DFT results

- ZnInAlS4 (space group I-4, #82): r2SCAN elastic constant C11 63.8 GPa, elastic constant C12 31.2 GPa, elastic constant C13 37.5 GPa, elastic constant C33 65.1 GPa, elastic constant C44 37.2 GPa, elastic constant C66 33.4 GPa
- CaNiPtSi2 (space group I-4m2): r2SCAN mean atomic volume 16 Å^3/atom
- MnPd2Au5 (space group Pbam): r2SCAN mean atomic volume 17 Å^3/atom
- Sr2InAl7 (space group P-4m2, #115): r2SCAN absorptive part of the interband relative permittivity at 0.5 eV 27, absorptive part of the interband relative permittivity at 0.75 eV 19, absorptive part of the interband relative permittivity at 1 eV 19, absorptive part of the interband relative permittivity at 1.25 eV 17, absorptive part of the interband relative permittivity at 1.5 eV 25, absorptive part of the interband relative permittivity at 2 eV 33
- AgAu6Bi (space group P4/mmm, #123): r2SCAN bulk modulus K 121 GPa
- Na2AgMnCl6 (space group P1): r²SCAN+U Mn–Cl nearest-neighbor distance 2.41 angstrom, Ag–Cl nearest-neighbor distance 2.57 angstrom, Na–Cl nearest-neighbor distance 2.75 angstrom
- NaCeP2S6 (space group P-1, #2): r2SCAN energy above the hull (EAH) 0.0 meV atom⁻¹, E_coh 4.06 eV/atom, calculated density 2.89 g/cm^3
- Cu4Zn (space group I4/m): r2SCAN formation enthalpy -0.1 eV/atom
- Rh2Pt3Cu (space group P4/mmm, #123): r2SCAN resistivity–mean free path product along the worst axis 10.1 ×10⁻¹⁶ Ω m²
- (P3N5H5Cl4)(P2O2NCl4) (space group P-1, #2): HSE06 computed minimum vertical gap between the valence and conduction bands 5.56 eV, computed band gap with SOC 5.54 eV
- As2P (space group P1, #1): r²SCAN shifted to the HSE06 gap real part of the refractive index at 589 nm with the electric field 44° off the b axis 4.11, refractive index at 589 nm at 25° to the c axis 4.25, principal refractive index at 589 nm (7° from a) 5.18
- Hf2Zn2In (space group P4/mbm): r2SCAN lightness (L*) 77, a* value 1, b* -1, C* value in CIELAB color space 2
- BaCa3Pd (space group Pm-3m): r2SCAN average imaginary part of the interband relative permittivity (800–2500 nm) 25
- Rb4GeS4 (space group P4_2/nmc, #137): r2SCAN electronic band gap at the r2SCAN level without SOC 2.97 eV
- Pm4SmN5 (space group I4): r2SCAN conduction-band density-of-states effective mass 0.20 m₀, NC (300 K) 2.3e+18 cm⁻³, energy separation to the next conduction band 1.31 eV, hole effective mass mh* 0.54 m₀, DOS effective mass m*_DOS (holes) 1.2 m₀, effective density of states in the valence band at 300 K 3.5e+19 cm⁻³
- YbMgSi (space group Pnma): r2SCAN ⟨q_Bader⟩(Yb) 1.28 e, ⟨q_Bader⟩(Mg) 1.48 e, ⟨q_Bader⟩(Si) -2.76 e